1. ZnAuCuGeS₄ [I4̄]: r2SCAN (remark: doubtful: the cell and its end members may not have kept one structure) energy of mixing from Cu2ZnGeS4 and Au2ZnGeS4 in the I-4 structure 12.87 meV/atom